{"compound": "orthorhombic LiHf₂N₃", "space_group": "Cmcm", "method": "r2SCAN", "density [g/cm³]": 8.36, "energy above competing phases [meV/atom]": 116, "cohesive energy [eV/atom]": 6.44}
{"compound": "orthorhombic Sc₆SiS₄", "space_group": "Cmcm", "method": "r2SCAN", "elongation of the equilibrium shape": 1.18, "flatness of the equilibrium shape": 1.05, "share of the equilibrium shape on its main form of face [%]": 51, "mean surface energy of the equilibrium shape [J/m²]": 0.939, "formation energy of a 5 nm particle [eV per atom]": -1.574, "sphericity of the equilibrium shape": 0.88}
{"compound": "cubic Y₃ZrN₄", "space_group": "Pm3̄m", "method": "r2SCAN", "calculated band gap [eV]": 0.0}
{"compound": "orthorhombic K₂ZnTiO₄", "space_group": "Pca2₁", "method": "a calculation of effective masses (r2SCAN on HSE06's structure, without spin-orbit coupling)", "distance from the electrons' edge to the other spin's [eV]": 0.00, "electrons' distance to the next band at their edge [eV]": 0.73, "holes' least distance to the next band, among the states near their edge [eV]": 0.00, "hole mass in the lightest direction [mₑ]": 10.94, "hole mass in the heaviest direction [mₑ]": 30.06, "distance from the holes' edge to the other spin's [eV]": 0.00}